First-principles data

trigonal BaSi2, -0.75% biaxial strain in the (0001) plane; hybrid DFT (HSE06); calculated band gap E_g: 0.00 eV; vs experiment: unstrained BaSi2 (phase not stated): band gap = 1.3 eV (approximate value)
Ga1 In3 N5 Y1 (R3m, rhombohedral); hybrid DFT (HSE06); calculated band gap E_g: 1.22 eV